Simulation summary

AgCrF6Zn (space group P-31c, no. 163) by r²SCAN+U → elastic tensor component C11 111 GPa, elastic tensor component C12 68.6 GPa, elastic tensor component C13 42.9 GPa, elastic tensor component C33 50.4 GPa, elastic tensor component C44 15.5 GPa, elastic tensor component C15 6.0 GPa
CsSiTe3 (space group Cc, no. 9) by r²SCAN+rVV10 → elastic tensor component C11 20.5 GPa, elastic tensor component C12 11.9 GPa, elastic tensor component C13 6.0 GPa, elastic tensor component C22 29.4 GPa, elastic tensor component C23 8.4 GPa, elastic tensor component C33 32.1 GPa
C2CeNi (space group Amm2, no. 38) by r²SCAN → elastic tensor component C11 195 GPa, elastic tensor component C12 66.0 GPa, elastic tensor component C13 77.7 GPa, elastic tensor component C22 324 GPa, elastic tensor component C23 124 GPa, elastic tensor component C33 251 GPa
AgCa2In (space group Pmma, no. 51) by r²SCAN → elastic tensor component C44 28.9 GPa, elastic tensor component C55 0.8 GPa, elastic tensor component C66 33.2 GPa